Computed values

MS-B86bl predicts that Ba3Al5 (P6_3/mmc) has an electronic DOS in a window of about ±0.4 eV centered on the Fermi energy of 0.432 states/eV per atom.
DFT-PBEsol predicts that a neutral Si vacancy (site 2 of 4) in SnGe2Si13 (P-42m) (32-atom cell) has a mean outward NN displacement Δr around the defect of -0.337 Å and a maximum atomic displacement in the host lattice of 0.502 Å.
HISS+SOC predicts that a neutral missing O atom (next to 2 Ti) in Sr3TaTi2O9 (P-3m1) (30-atom cell) has an electronic DOS in a window of about ±0.4 eV centered on the Fermi energy of 0.190 states/eV per atom.
PET-OMat-S (machine-learned potential) predicts that InGa3AsPSb2 (I212121) has a mean atomic volume of 27.5 Å^3/atom.
MS-PBEl gives a slab cut parallel to the (001) plane of ZrTiSi (about 7 Å thick (on the ordered crystal's own axes), with V for the outermost Zr) (remark: doubtful) a work function of 3.97 eV.
DFT-HSE06 predicts that w-BN (P6_3mc) has a calculated maximum gap around the Fermi energy of 6.538 eV and a calculated E_gap (HOMO-LUMO) of 6.538 eV. Experiment gives BN (hexagonal (α-BN), P63/mmc) a band gap of 6.0 eV (approximate).
DFT-PBEsol predicts that Pb2SnS3(100) (Pmmn) (12.4 Å film) has a mean NN distance of 2.686 Å, a z_max − z_min of the slab's atomic positions of 10.56 Å and a shortest interatomic distance of 2.601 Å.
PBEsol+D3(BJ) predicts that Ga5AlP5Sb (Pmm2) has a calculated maximum gap around the Fermi energy of 0.752 eV and a calculated E_gap (HOMO-LUMO) of 0.752 eV.
DFT-HSE06 predicts that RbNiBr3(10-10) (P6_3/mmc) (12.5 Å film) (remark: not the ground state) has a mean NN distance of 2.763 Å, a z_max − z_min of the slab's atomic positions of 10.51 Å and a shortest interatomic distance of 2.534 Å.
DFT-HSE06 predicts that YCu3Se3 (R-3) has a calculated maximum gap around the Fermi energy of 1.990 eV and a calculated E_gap (HOMO-LUMO) of 1.990 eV. Experiment gives YCu3Se3 (trigonal, P-3) a band gap of 0.88 eV (thermal gap from conductivity).
DFT-r2SCAN gives Si substituting for Ge (3-fold site) in La3Co2Ge4 (C2/m) (1 in 12) an electronic DOS in a window of about ±0.4 eV centered on the Fermi energy of 0.584 states/eV per atom.
r2SCAN+SOC predicts that LaSc5Rh4 (P4/mmm) has an electronic DOS in a window of about ±0.4 eV centered on the Fermi energy of 0.597 states/eV per atom.